Simulation summary

[PBEsol on HSE06 geometries] c-In2O3, Ir_In, charge +1, spin 1/2, on the In site with 6 O at a mean 2.18 Å, about Ci symmetry, nucleus: In with 6 O at 2.11 to 2.29 Å, 3.35 Å from the atom with the most spin, mean of 2 alike (remark: the sign means little, as η is near 1): quadrupole coupling eQVzz/h of ¹¹⁵In = -144 MHz